Compound & Symmetry & Case & Theory & Remark & Result \\
\hline
W & Im-3m & Pt on W's site at the 1/2⟨111⟩ 71° mixed dislocation, Burgers vector 1/2⟨111⟩, line along ⟨111⟩, glide plane (110), one defect per 8.2 Å of line & r²SCAN on PBEsol geometries & this method missed its lab check & binding energy to the dislocation (positive if they attract) 1.30 eV \\
gas-phase dissociative electron attachment e⁻ + IrCp(vtms) → IrCp⁻ + SiMe3(vinyl) & - & vtms: vinyltrimethylsilane & PBE0-D3(BJ)//ωB97X-D3(BJ) & not checked against measurements & thermochemical threshold energy at 0 K 2.44 eV \\
RhAl & Pm-3m & Pd migration by the vacancy mechanism, on Rh's site, paired with a vacancy of Rh & r²SCAN & - & Bader charge of Pd (in the lowest state) -2.06 e; magnetic moment of Pd (in the lowest state) 0 μB; relaxation volume (in the lowest state) -2.2 Å³; shortest Pd-Al distance (in the lowest state) 2.59 Å; shortest Pd-Rh distance (in the lowest state) 2.95 Å \\
pseudomorphic Ge on Si(001) & - & interstitial H (charge -1; 1.9 Å into the Si from the interface; nearest its centre are H at 0.0 Å, Si at 1.7 Å and Si at 2.4 Å) in a stack & PBEsol on HSE06 geometries & atoms' shifts narrowly missed their lab check; one small model of the interface & initial-state Si 2p binding-energy shift caused by the defect (one atom 1.7 Å from the defect's centre) -0.41 eV; initial-state Si 2p binding-energy shift caused by the defect (one atom 2.4 Å from the defect's centre) -0.28 eV; initial-state Si 2p binding-energy shift caused by the defect (mean over 2 atoms 2.5 Å from the defect's centre) -0.27 eV; initial-state Si 2p binding-energy shift caused by the defect (mean over 2 atoms 2.7 Å from the defect's centre) -0.37 eV; initial-state Ge 2p binding-energy shift caused by the defect (one atom 2.7 Å from the defect's centre) -0.35 eV; initial-state Si 2p binding-energy shift caused by the defect (mean over 3 atoms 2.9 Å from the defect's centre) -0.21 eV \\
a-InGaZnO (In:Ga:Zn = 1:4:1) & - & O atom (of a hydroxyl; neighbours Zn at 2.01 Å (which has 4 O), In at 2.27 Å (5 O), In at 2.62 Å (7 O); H at 0.970 Å; 0.97 Å from the defect) at interstitial H (charge +1; as a hydroxyl; nearest metals Zn at 2.4 Å, In at 2.7 Å, In at 2.8 Å, Zn at 2.9 Å and Ga at 3.2 Å) & HSE06 ΔSCF on r²SCAN geometries & a learned potential made the glass; without the cell's charged background, about 0.2 eV higher per unit of positive charge & core-level O 1s binding-energy shift (relative to its element's mean in the defect-free film) 1.88 eV \\
vacant O site near the boundary between non-crystalline Y2O3 and non-crystalline SiO2 & - & 4.3 Å into the amorphous SiO2 from interface 1, at a site bonded to 2 Si, Fermi level at the VBM of amorphous Y2O3, against O2 molecules & HSE06 & one site in one model; not checked against measurements & formation energy (charge +1) 4.92 eV; formation energy (charge 0) 5.42 eV \\
C & Fd-3m & O on C's site, net spin 1 μB at charge +1 and 0 μB at charge 0 & HISS & the spin is unsure; may be a broken-symmetry spin state; this method missed its lab check & transition level above valence band (+1/0) 2.37 eV; transition level below conduction band (+1/0) 3.65 eV \\
α-quartz GeO2 & P3_121, No. 152 & P substituting for O & DD-RSH-CAM & the host's gap may be too wide; this method missed its lab check & transition level below conduction band (+3/+1) 3.90 eV \\
first transition state in the aqueous cleavage of the Ge-O bond of Ge(OH)3-OSiH3 (a cluster model of SiGe's oxide) by water & - & 4 further explicit waters, in pure water, associative path; at this point: Ge-O forms & B3LYP-D4/C-PCM & - & Ge-O distance (bond to the leaving group) 1.784 Å; magnitude of the imaginary frequency 51 cm-1; Ge-O distance (forming bond) 2.710 Å; angle between the forming bond and the bond to the leaving group 175 degrees \\
α-cristobalite SiO2(101) with 4.9 single silanols per nm² & - & C atom (in C8H20HfN2; bonded to 3 H and C; one of 4 alike) of the adsorbed product of the step O-Hf(NEt2)3* + H → O-Hf(NEt2)2* + HNEt2 (earlier: Hf(NEt2)4 binds at O-H and loses NEt2 as HNEt2), coverage 0.61 per nm² & r²SCAN ΔSCF on r²SCAN+rVV10 geometries & not checked against measurements; the product may have lower forms & core-level C 1s binding-energy shift (relative to C bonded to 3 H and C in gaseous Hf(NEt2)4) -0.06 eV; initial-state part of the C 1s shift (relative to C bonded to 3 H and C in gaseous Hf(NEt2)4) 0.30 eV; final-state (screening) part of the C 1s shift (relative to C bonded to 3 H and C in gaseous Hf(NEt2)4) -0.36 eV \\
InN (10-10) surface, otherwise clean & - & reaction Ga(CH3)3(g) + NH2* → NH(Ga(CH3)2)* + CH4(g) (exchange with a surface group; the two bonds swap partners) at a surface In atom, a neighbouring N bears H, 1.61 nm² cell & transition-state theory on HSE06-D3(BJ)//r²SCAN+rVV10 & not checked against measurements; a barrierless path may exist; a higher saddle may lie on the way; a lower path may exist; the surface rearranged as it relaxed & log10 of the rate of crossing the barrier in s⁻¹ (from the gas at 1 Torr, per free site, 550 °C) -0.8; log10 of the rate of crossing the barrier in s⁻¹ (from the gas at 1 Torr, per free site, 700 °C) -0.6; log10 of the rate constant of crossing the barrier in s⁻¹ (from the adsorbed state, 400 °C) -2.9; log10 of the rate constant of crossing the barrier in s⁻¹ (from the adsorbed state, 550 °C) 0.2; log10 of the rate constant of crossing the barrier in s⁻¹ (from the adsorbed state, 700 °C) 2.4 \\
initially bare α-Al2O3(1-102), after replacing 8.2 O per nm² by 2 F each & - & reaction O(surface) + 2 HF(g) → 2 F(surface) + H2O(g), 1.22 nm² cell & rev-vdW-DF2//r²SCAN+rVV10 & not checked against measurements; a rebuilt layer, which a real surface needn't reach & mean reaction energy (from zero up to this coverage) -2.00 eV; mean reaction energy (from 6.6 per nm² up to this coverage) -1.92 eV \\
solution-phase oxidation by HO2⁻ of the Ge–Si linkage in Ge(OH)2F–SiH3 (a cluster mimicking SiGe, with water as solvent) & - & 3 further explicit waters, etchant at 1 mol/L, multistep oxidation & B3LYP-D4/C-PCM & this method missed its lab check; another path, with a much lower barrier, may be taken instead; ωB97M-V's barriers for Ge and SiGe are far above those from measured etch rates & Gibbs energy rise at 25 °C (between the two points that set ωB97M-V's barrier) 33.6 kJ/mol \\
reaction Cu(Cp)* → Cu* + (Cp)* on Al/Cu-terminated η2-CuAl(001) (axes b < c < a) & - & - & r²SCAN+rVV10//rev-vdW-DF2 & this method puts whole depositions too far uphill & reaction energy (each species adsorbed separately) 0.45 eV \\
an extra Ag atom in amorphous La2O3 & - & charge +1, Fermi level at mid-gap, mean over cells' lowest sites & DD-PBE0 on r²SCAN geometries & not checked against measurements; a learned potential made the glass; the glass settled further in some cells & solution energy (against a free Ag atom) -1.58 eV \\
InAl7N8 & Cm & Ce on In's site, an ordered alloy, with the pure elements as reservoirs & HSE06 & a hybrid suits this metal reservoir poorly; not checked against measurements & formation energy with Fermi level in mid gap -1.64 eV; most stable charge with Fermi level in mid gap 1 e; formation energy with Fermi level at valence band top (charge +1) -3.91 eV; formation energy with Fermi level at valence band top (charge 0) -1.28 eV \\
HfS2 (P-3m1) with P on 1.04% of the S sites (3.1×10²⁰ cm⁻³) & - & bulk layered crystal, periodic array of neutral dopants, at the undoped r2SCAN+rVV10 lattice, no spin-orbit coupling & LAK on r²SCAN+rVV10 geometries & not checked against measurements & shift on doping of the lowest level into which the valence band edge splits (minority spin) -0.204 eV; spectral weight of the lowest level into which the valence band edge splits (minority spin) 9 %; shift on doping of the second-lowest level into which the valence band edge splits (minority spin) -0.016 eV; spectral weight of the second-lowest level into which the valence band edge splits (minority spin) 72 %; shift on doping of the third-lowest level into which the valence band edge splits (minority spin) 0.671 eV; spectral weight of the third-lowest level into which the valence band edge splits (minority spin) 12 % \\
uncovered InP (110) crystal face & - & etch step HCl(g) → Cl (on 1 In) + H (on 1 P) (HCl splitting its H-Cl bond, starting over In and P), 1.47 nm² cell & RPBE//r²SCAN+rVV10 & not checked against measurements & adsorption energy before reaction (negative if bound) 0.04 eV; reaction energy (from the separated reactants to the product) -0.83 eV; energy of the same dissociation (from the separated reactants to its lowest product found, which may be bonded otherwise than in the equation) -0.99 eV \\
NiSi & Pnma, No. 62 & Ga substituting for Si, MnP type structure, 96-site supercell & r²SCAN & so small an offset may be numerical & displacement of Ga off the lattice site 0.06 Å \\
one He atom on free-standing monolayer 1T-HfS2 with one S vacancy in the upper face & - & at the transition state for passing through & r²SCAN+rVV10 & - & widening of the opening (mean in-plane move of the nearest Hf atoms away from the guest) 0.01 Å \\
ordered Hf0.5Zr0.5O2 & Pc, No. 7 & defect pair of Sr substituting for Hf and Y substituting for Hf, polar orthorhombic phase, Hf and Zr in alternate (001) planes, charge 0, spin 1/2, about C1 symmetry, nucleus: Sr with 8 O at 2.34 to 2.86 Å, part of the defect, 2.45 Å from the atom with the most spin & HSE06 & a lower, rearranged state exists; the isotropic part lacks core polarization & principal ⁸⁷Sr hyperfine value (smallest in size) -0.69 MHz; principal ⁸⁷Sr hyperfine value (middle in size) 1.23 MHz; principal ⁸⁷Sr hyperfine value (largest in size) 1.28 MHz \\
amorphous Ga-Zn-O with Ga:Zn = 1:5 & - & Zn atom (bonded to 4 O at 1.93 to 2.07 Å), defect-free, quenched sample 6 & r²SCAN with semicore states & such values missed their lab check; a learned potential made the glass & quadrupole coupling C_Q of ⁶⁷Zn 15.0 MHz \\
polar orthorhombic (Pca21) HfO2 with Sr on 6.25% of the cation sites and compensating vacancies on 3.12% of the O sites & - & (111) film at -2% biaxial strain, one quasi-random Hf30Sr2O62 cell, uniform polarization reversal with oxygen crossing the cation planes, through Pbcm & LDA & not checked against measurements & switching barrier 128.7 meV per formula unit; energy of the reversed state relative to the start, with the dopants left in place -0.9 meV per formula unit; spontaneous polarization (half the charge switched along c) 63.0 μC/cm² \\
SiO2/Si(001) interface at a compressive biaxial strain of 1.5% & - & O atom (bonded to 2 Si at 1.60 to 1.71 Å with an angle of 140°; 3.0 Å from the defect's centre; 1.8 Å into the amorphous SiO2 from the interface) at interstitial O (charge -1; spin moment 1 μB; 4.1 Å into the amorphous SiO2 from the interface) in a stack & HSE06 ΔSCF & atoms' shifts narrowly missed their lab check; one small model of the interface; the mean of any spin-split line; includes a wider rearrangement of the stack; atoms move off their sites; a lower structure may be missing; not converged with the cell's size & core-level O 1s binding-energy shift (relative to the same atom without the defect) -1.79 eV \\
amorphous Ga-Zn oxide (Ga:Zn = 2:1) & - & Ga atom (bonded to 4 O; 2.62 Å from the defect) at interstitial H (charge -1; as a hydroxyl; nearest metals Ga at 2.4 Å, Ga at 2.5 Å, Ga at 2.6 Å, Ga at 2.8 Å and Zn at 3.0 Å) & HSE06 on r²SCAN geometries & such values missed their lab check; a learned potential made the glass; metals trap two of the electrons; includes a lasting rearrangement of the glass & quadrupole coupling C_Q of ⁷¹Ga -16.1 MHz \\
the reactant complex of the gas-phase abstraction Rh(cod)Cp + Br → Rh(cyclo[CH2CH2CHCHCH2CHCHCH])Cp + HBr & - & doublet; cod: 1,5-cyclooctadiene & r²SCAN-D4//ωB97X-D3(BJ) & not checked against measurements & enthalpy at 298 K relative to the separated reactants -117.3 kJ/mol \\
BPSG (Si28B6P4O75 model, Si:B:P = 14:3:2) & - & reaction Si-O + CH3OH → Si-OCH3 + H-O of one molecule with one Si-O bond, at one 1.66 Å bond picked for a low transition state, with the attacked Si bonded to 4 O, and the leaving O to 1 P and 1 Si at an angle of 123° to the bond & r²SCAN on r²SCAN+rVV10 geometries & the same calculation in r2SCAN+rVV10 missed its lab check on reaction energies; the glass is a bond-switching model; other bonds change too; includes a lasting rearrangement of the glass & reaction energy (from the free gas and the empty glass, negative if favourable) -0.25 eV \\
V_As near the interface of coherently strained In0.5Al0.5As on In0.5Ga0.5As(001) & - & 9.5 Å into the In0.5Ga0.5As from interface 2, at a site bonded to 2 Ga + 2 In & HSE06 & one site in one model; one charge is only metastable; the defect moves or rebonds away from this site; not converged with the cell's size; this method missed its lab check & transition level above valence band of In0.5Ga0.5As (-1/-3) 1.07 eV; transition level below conduction band of In0.5Ga0.5As (-1/-3) -0.56 eV; transition level above valence band of In0.5Al0.5As (-1/-3) 1.29 eV; transition level below conduction band of In0.5Al0.5As (-1/-3) 0.04 eV; transition level above valence band of In0.5Ga0.5As (-2/-3) 0.98 eV; transition level below conduction band of In0.5Ga0.5As (-2/-3) -0.47 eV \\
O-site N near the a-Al2O3/a-InGa3Zn2O8 interface & - & 0.7 Å into the amorphous Al2O3 from interface 1, at a site bonded to 3 Al & HSE06 & one site in one model; a metastable level; includes a wider rearrangement of the stack; not converged with the cell's size; this method missed its lab check & transition level above valence band of amorphous InGa3Zn2O8 (+2/+1) 1.05 eV; transition level below conduction band of amorphous InGa3Zn2O8 (+2/+1) 1.81 eV; transition level above valence band of amorphous Al2O3 (+2/+1) 0.78 eV; transition level below conduction band of amorphous Al2O3 (+2/+1) 4.66 eV \\
rutile SnO2 & P42/mnm & In on Sn's site, charge 0, spin 1/2, about Cs symmetry, nucleus: Sn with 6 O at 2.04 to 2.08 Å, 4.89 Å from the atom with the most spin, mean of 2 alike & HSE06 & the isotropic part lacks core polarization & isotropic ¹¹⁹Sn hyperfine coupling a 12.9 MHz; axial ¹¹⁹Sn hyperfine coupling b (A∥ = a + 2b) -0.65 MHz \\
the reaction NiCl2* → NiCl* + Cl* on Al/Ni-terminated NiAl(110) precovered with 7.5 CH3 per nm² & - & 0.94 nm² cell & rev-vdW-DF2 & this method missed its lab check on clean surfaces' barriers; the layer rearranges into a lower form than its reference; an adsorbed state may be short-lived; the layer has a lower arrangement that the search missed; the saddle has no imaginary mode on a rigid slab; the layer rearranges into a higher form than its reference, and a lower one may exist; the barrier may be too low, as DFT didn't follow the whole path & reverse activation barrier from the separately adsorbed products 1.51 eV \\
O diffusion along the Σ3 (110) twist grain boundary in bcc Mo & - & - & RPBE & the same calculation in r2SCAN missed its lab check; the path in the bulk is nearly flat, and its top is unsure & activation energy in the easiest direction minus the bulk's 0.70 eV; activation energy in the easiest direction minus the bulk's, plus the segregation energy -0.57 eV \\